DFT results

NH2 on Cp-precovered Ir(211) (1.6 Cp/nm²), 1.82 nm² surface supercell by rev-vdW-DF2 -> shortest bond from adsorbate N to surface Ir 2.08 Å, N-H bond length within the adsorbate 1.02 Å